Computed values

Crystal	Space group	System	Method	Calculated direct band gap [eV]	observed
TiSi3O8	C2/m	-	PBE0	4.257	-
strontium calcium fluoride Sr2CaF6	Immm	-	DFT-HSE06	9.251	-
selenium(I) bromide	Aea2	-	GW (G0W0 from PBE)	2.165	-
strontium titanium trioxide	Amm2	+3% uniaxial strain along [001], other dimensions held	DFT (LDA)	2.286	unstrained SrTiO3 (cubic perovskite): smallest direct gap = 3.75 eV (298 K, Gamma-Gamma)